Q: What does RPBE at r2SCAN's lattice give for Ge on In's site next to Si on In's site in bixbyite In2O3 [Ia-3] (charge +2, C1 symmetry)?
A: The average Si–O bond length over 4 bonds to the defect Si is 1.706 Å.

Q: What does r2SCAN with semicore states give for an O atom (bonded to 1 Ga and 3 Zn at 1.91 to 2.08 Å) in amorphous gallium-zinc oxide (1:5 Ga:Zn) (melt-quench model no. 6, without defects) (remark: such values missed their lab check; a learned potential made the glass)?
A: The ¹⁷O quadrupolar coupling constant C_Q is -3.34 MHz.